Simulation summary

CuGdO2(10-11) surface (space group P6_3/mmc), top layer a half-occupied layer of Gd, then O, from the bulk band edges
functional: r²SCAN
ionization potential: 3.5 eV

Bi13O20(100) surface (space group I23), top layer 2 O, then Bi2O2, from the bulk band edges
functional: r²SCAN
ionization potential: 4.9 eV

cesium nickel fluoride (CsNiF3) (space group R-3m), (10-11) surface plane, top layer a half-occupied layer of CsF, then Cs, from the bulk band edges
functional: HSE
ionization potential: 6.7 eV

AlTl2F5(010) surface (space group Cmcm), top layer a half-occupied layer of Tl, then F, from the bulk band edges
functional: HSE
ionization potential: 6.8 eV

barium bromosilicate (Ba5SiO4Br6) (space group C2/c), (12-1) surface plane, top layer Si, then BaOBr2, from the bulk band edges
functional: r²SCAN+rVV10
ionization potential: 5.7 eV

LaCu7O12 (space group Im-3), (100) surface, ending in LaCu3O4 over 2 O, from the bulk band edges
functional: HSE
ionization potential: 5.9 eV

3C-silicon carbide(100) surface, top layer Si, then C, from the bulk band edges
functional: r²SCAN
ionization potential: 6.6 eV
measured: SiC (cubic, F-43m): ionisation energy 7 eV (photoemission threshold)

PbGeP2O8(111) surface (space group C2/c), top layer 2 O, then Pb, from the bulk band edges
functional: HSE
ionization potential: 8.9 eV

PdAs2F12(01-2) surface (space group P-1), top layer a half-occupied layer of F, then a half-occupied layer of F, a half-occupied layer of PdAs2, a half-occupied layer of F, a half-occupied layer of F and 2 F, from the bulk band edges
functional: r²SCAN+rVV10
ionization potential: 9.8 eV

Ba3B6O11F2(001) surface (space group P2_1), top layer BaO, then BO, from the bulk band edges
functional: r²SCAN
ionization potential: 5.6 eV

Ca4MgTe5 (space group R-3m), (10-14) surface, ending in Te (out of CaTe) over Ca (out of CaTe), Te (out of CaTe), Ca (out of CaTe) and MgTe, from the bulk band edges
functional: HSE
ionization potential: 5.8 eV

ordered Sc0.125Al0.875N(021) surface (space group Cm), top layer Al4N3, then N, from the bulk band edges
functional: HSE
ionization potential: 6.9 eV

β-yttrium disilicate(110) surface, top layer 2 O, then Y, from the bulk band edges
functional: r²SCAN
ionization potential: 7.0 eV

GaCrTeO6 (space group P42nm), (110) surface, ending in 3 O over Ga2Cr2Te2O6, from the bulk band edges
functional: r²SCAN+U
ionization potential: 7.4 eV

CH3NH3AsO2·H2O(101) surface (space group P2_1), top layer H (out of HN), then O, a half-occupied layer of H, 2 H, O, 2 H, HN and C, from the bulk band edges
functional: HSE
ionization potential: 5.2 eV

ordered AgInTe0.5S1.5(001) surface (space group C2), top layer S, then In, from the bulk band edges
functional: r²SCAN+rVV10
ionization potential: 6.0 eV